Simulation summary

crystal & system & method & intrinsic resistivity at 300 K [μΩ·cm] \\
\hline
EuGe2-type barium disilicide & -1.5% isotropic strain within the (0001) plane & DFT (PBEsol) & 25.7 \\